DFT results

[MACE-MPA-0 (machine-learned potential)] MnAs in #194, P63/mmc symmetry prior to optimization: ΔE (vs. Pnma phase) = 25.24 meV per atom
[WC] HfSi in #65: mean density of states in a window of roughly ±0.2 eV centred on EF = 0.461 states/eV per atom
[PBEsol] Cs2TiBrI5 in I4mm (remark: doubtful): me* = 1.17 m₀
[GFN1-xTB (tight binding)] ordered Si₀.₅Sn₀.₅ in #221: ΔE (vs. P3̄m1 phase) = -68.42 meV per atom